Calculated properties

[r²SCAN] InGa5B2Sb8 (space group R3m, rhombohedral): lowest q = 0 optical phonon frequency ν_opt (minus sign if imaginary) = 25.09 cm⁻¹
[PBEsol+D3] MgCd5Se2Te4 (space group P3m1, trigonal): theoretical E_g = 0.39 eV
[r²SCAN] cadmium magnesium telluride (Cd4MgTe5) (space group R-3m, rhombohedral): volume = 27.8 A^3/atom
[Stillinger-Weber (force field)] cadmium mercury sulfide (Cd2HgS3) (space group P-4m2, tetragonal): volume = 24.9 A^3/atom
[PBEsol] Ag2HgGeTe2S2 (space group C2, monoclinic): volume = 26.3 A^3/atom
[LDA] Mg2TeS (space group Cm, monoclinic) (remark: doubtful: it includes the strain energy of another functional's geometry): alloy formation enthalpy from the R-3m parent compounds MgTe and MgS = 52.21 meV/atom
[PET-OMat-S+D3(BJ) (machine-learned potential)] ScSb3Se6 (space group R3m, rhombohedral): E_form = -0.62 eV/atom
[HSE06] PtPbSbO6 (space group P312, trigonal): E_form = -0.93 eV/atom
[PBEsol] hafnium zirconium rhodium phosphide (HfZrRh2P2) (space group R3m, rhombohedral): volume = 17.2 A^3/atom
[r2SCAN+SOC] intermetallic ZnZr2Sn (space group I4/mmm, tetragonal), in the unit cell of MgZr2Sn: DOS near E_F (about ±0.2 eV) = 0.580 states/eV per atom, Fermi-surface average of v_F = 4.860 10⁵ m/s
[MS1] barium silver arsenide (BaAg2As4) (space group Fddd, orthorhombic) (remark: doubtful: it includes the strain energy of another functional's geometry): E_form = -0.30 eV/atom
[r2SCAN+D3(BJ)] orthorhombic Sb2Se3 (space group Pnma), -3% biaxial strain in the (010) plane: lowest q = 0 optical phonon frequency ν_opt (minus sign if imaginary) = 19.86 cm⁻¹
[PBEsol+SOC] rhombohedral BFO: theoretical E_g = 0.81 eV
[DD-r2SCANH] zinc blende magnesium selenide: theoretical smallest valence-to-conduction band gap at the same k-point = 4.586 eV; vs experimental value: band gap = 4.05 eV (zinc blende, 300 K)
[HSE06] SrNiZnGa (space group R3m): theoretical E_g = 0.00 eV
[PBEsol] Ba2SeH2 (space group P-3m1, trigonal), 8 GPa: volume = 22.2 A^3/atom